Computed values

Calculations on a pair made of Al at the B position and B on the N site in hexagonal BN with HSE06 hybrid DFT (remark: B_N(+1) may not be converged) yield an E_bind for Al_B[0] + B_N[+] + h⁺ → (Al_B-B_N)[2+] (positive means attraction) of 2.63 eV and an E_bind for Al_B[0] + B_N[+] → (Al_B-B_N)[+] (positive means attraction) of 1.75 eV. With r2SCAN meta-GGA, we obtain for a pair made of Al at the Zn position and Al at the Zn position in ZnSe an E_bind for Al_Zn[+] + Al_Zn[+] → (Al_Zn-Al_Zn)[2+] (positive means attraction) of -0.40 eV. Calculations on a pair made of a missing O atom and a missing O atom in bixbyite In2O3 [Ia-3, #206] with PBE0 yield an E_bind for V_O[2+] + V_O[2+] → (V_O-V_O)[4+] (positive means attraction) of -1.18 eV and an E_bind for V_O[+] + V_O[+] → (V_O-V_O)[2+] (positive means attraction) of 0.85 eV. With PBE0, we obtain for Si on Hf's site next to a vacancy of O in HfZrO4 [Pc] (an ordered alloy) an E_bind for Si_Hf[0] + V_O[2+] → (Si_Hf-V_O)[2+] (positive means attraction) of 1.39 eV, an E_bind for Si_Hf[0] + V_O[0] → (Si_Hf-V_O)[0] (positive means attraction) of 0.70 eV and an E_bind for Si_Hf[-] + V_O[0] → (Si_Hf-V_O)[-] (positive means attraction) of 0.85 eV.